| Compound | Symmetry | Case | Theory | Remark | Result |
|---|---|---|---|---|---|
| carborundum (SiC) | P3m1 | - | DFT-r2SCAN | - | percent change of axes for 1 percent of volume (a) 0.33; percent change of axes for 1 percent of volume (c) 0.33 |
| hexagonal Ni3Sn | - | - | DFT-r2SCAN | - | vibrational free energy (50 K) 32 meV/atom; vibrational free energy (100 K) 29 meV/atom; vibrational free energy (200 K) 13 meV/atom; vibrational free energy (298 K) -15 meV/atom; vibrational free energy (600 K) -142 meV/atom; vibrational free energy (1000 K) -370 meV/atom |
| HoAsS | Pnma | - | DFT-r2SCAN | In frozen waves, with the same functional and other k-points, the mode nearest to the one at 109 cm⁻¹ lies at 97, so that frequency is doubtful; In frozen waves, with the same functional and other k-points, the mode nearest to the one at 113 cm⁻¹ lies at 97, so that frequency is doubtful | percent change of axes for 1 percent of volume (a) 0.37; percent change of axes for 1 percent of volume (b) 0.29; percent change of axes for 1 percent of volume (c) 0.33 |
| Co2PdRhO6 | R3 | - | r²SCAN+U | without LO-TO splitting | top optical phonon 613 cm⁻¹ |
| CsLiBr2 | P4/nmm | - | r²SCAN+rVV10 and r²SCAN | - | strongest infrared line 197 cm-1; strongest infrared line's intensity 426 km/mol; total infrared intensity 661 km/mol; highest polar longitudinal frequency 374 cm-1 |
| PaS2I | Pmmn | at T = 600 K | r²SCAN+rVV10 | - | cubic forces at classical thermal displacements percent of harmonic 24; four phonon percent of heat carrying phonons scattering 19; tunnelling percent of conductivity 4 |
| BeSnAsP | I212121 | - | DFT-r2SCAN | - | elastic constant (C44) 61.6 GPa; elastic constant (C55) 61.4 GPa; elastic constant (C66) 64.7 GPa |
| ScMg2Rh3 | P-3m1 | - | DFT-r2SCAN | - | highest phonon energy 42 meV |